Calculated properties

Hf3Be [P63/mmc] | PET-OMAD-S (machine-learned potential) | C44 45.42 GPa | maximum zone-centre vibrational frequency of the computational cell 353.6 1/cm | mixing energy relative to Be and Hf in the P63/mmc structure 109.9 meV/atom | Hill-averaged Poisson ratio 0.337 | polycrystalline longitudinal sound velocity 3.462 km s⁻¹ | transverse acoustic velocity vT in polycrystalline form 1.715 km s⁻¹